Computed values

aluminum nitride (AlN), gallium–boron defect pair (GaAl–BAl), charge state 0, Cs symmetry
functional: RPBE at r2SCAN's lattice
⟨d(B–N)⟩ over 4 N neighbors of the defect B: 1.664 Å